Calculated properties

## A-type La$_2$O$_3$, Si$_{La}$ center, charge -1, Cs symmetry, local vibrational mode: the 2nd highest of 2
r2SCAN results
remark: its lab check passed, but had no case like this; the structure may be metastable in r2SCAN
vibrational frequency in the harmonic approximation: 667 cm⁻¹
ω$_{harm}$ (defect ²⁸Si → ³⁰Si): 658 cm⁻¹
harmonic vibrational frequency with ¹⁸O substituted for ¹⁶O at an O site 1.73 Å from the defect Si atom: 647 cm⁻¹

## the reaction MoO2(acac)2* → MoO(acac)2* + O* on Mo(321) precovered with 5.4 CO per nm², 1.67 nm² cell, acac: acetylacetonate
harmonic transition-state theory on rev-vdW-DF2 results
remark: this method missed its lab check on clean surfaces' barriers; the surface itself rearranges; the layer rearranges into a higher form than its reference, and a lower one may exist; may be too fast, as any rise to the separated fragments isn't counted
base-10 logarithm of the forward reaction rate constant in s⁻¹ at 200 °C: 7.0
base-10 logarithm of the forward reaction rate constant in s⁻¹ at 300 °C: 8.2
base-10 logarithm of the forward reaction rate constant in s⁻¹ at 400 °C: 9.0
log10 γ (reaction probability per gas-phase collision with the surface, no blocking by the layer, 300 °C): 0.0

## m-ZrO$_2$, Ir$_{Zr}$ center, spin-1 center in the +1 charge state, symmetry close to C1
r²SCAN on HSE06 geometries results
remark: the ground state is unsure
summed spin population Σρ(Ir): 1.18 electrons
summed spin population Σρ(O): 0.79 electrons
summed spin population Σρ(Zr): 0.03 electrons

## gas-phase ligand exchange MoCp2Cl2 + AlH3 → MoHCpCl2 + AlH2Cp
r²SCAN-D4//ωB97X-D3(BJ) results
remark: not checked against measurements
ΔH$_r$(T = 298 K): 15.9 kJ/mol

## a-HfAl$_2$O$_5$, one triplet O2 molecule
rev-vdW-DF2 on r²SCAN+rVV10 geometries results
remark: not checked against measurements; a learned potential made the glass; the search can miss sites where the gas takes an electron or reacts; in some cells the gas is partly an ion, which semilocal DFT favours, or some of the gas's spin passes to the glass
solution energy E$_{sol}$ at the lowest-energy site (gas-phase reference, negative = bound, median over 5 simulation cells): 0.75 eV

## α-quartz SiO2 [P3221], Hf on Si's site next to S on O's site, charge -1, spin 1/2, about C1 symmetry, nucleus: Si with 3 O at 1.64 to 1.66 Å and 1 S at 2.06 Å, 3.03 Å from the atom with the most spin
r²SCAN on HSE06 geometries results
remark: this charge is never the stable one
Voronoi spin population of the atom: 0.197 electrons

## MFM capacitor at 0 V (ferroelectric: tetragonal P4mm PbZr$_{0.5}$Ti$_{0.5}$O$_3$ (001), both electrodes: Ni (001)), 17 cation planes, PbO-terminated, ordered alloy, fcc Ni strained to the film, single domain
RPBE on r²SCAN+rVV10 geometries results
remark: the same calculation in r2SCAN+rVV10 missed its lab check; an interface reacted; includes any change in the interface's bonding
change in electron Schottky barrier height on polarization reversal (P away from minus toward the electrode): 0.17 eV

## α-Al$_2$O$_3$ [#167], (C$_{Al}$–La$_{Al}$) defect complex, charge +2, spin 1/2, about C1 symmetry, nucleus: Al with 6 O at 1.84 to 1.97 Å, 3.75 Å from the atom with the most spin
DD-PBE0 on HSE06 geometries results
remark: the sign means little, as η is near 1
²⁷Al quadrupolar coupling constant: -1.69 MHz

## pristine monoclinic HfO$_2$(001), etch step *HfF2 + HF(g) → *HfF2-F + H (on 1 O), where F is shared with Hf (HF splitting its H-F bond; once the site has reacted with 2 HF), lateral cell area of 1.06 nm²
ωB97M-V//r²SCAN+rVV10 results
remark: not checked against measurements; the surface is metastable, as it has a lower form
E$_{ads}$ of the reactant prior to reaction (more negative = stronger binding): -0.61 eV

## the reaction H2O2* → 2 OH* on Rh(111) precovered with 1.3 hfac per nm², 1.57 nm² cell, hfac: hexafluoroacetylacetonate
harmonic transition-state theory on optB88-vdW//rev-vdW-DF2 results
remark: the same calculation in rev-vdW-DF2 missed its lab check on clean surfaces' barriers; an adsorbed state may be short-lived; the saddle is mainly another motion than the bond's breaking
base-10 logarithm of the forward reaction rate constant in s⁻¹ at 200 °C: 11.9
base-10 logarithm of the forward reaction rate constant in s⁻¹ at 300 °C: 11.9
base-10 logarithm of the forward reaction rate constant in s⁻¹ at 400 °C: 11.9

## amorphous In$_2$O$_3$, O atom (bonded to 4 In at 2.10 to 2.31 Å) (the lower in coupling of 2 such), defect-free, melt-quenched sample 5
r2SCAN results
remark: such values missed their lab check; a learned potential made the glass
electric quadrupole coupling constant C_Q of the O-17 nucleus: 2.44 MHz
quadrupolar asymmetry: 0.37

## gaseous SiCl3(OH), name: trichloro(hydroxy)silane
binary-encounter-Bethe (BEB) theory on Hartree-Fock orbitals with an ωB97M-V threshold results
remark: this method missed its lab check
maximum total electron ionization cross section σ$_{max}$: 12.6 Å²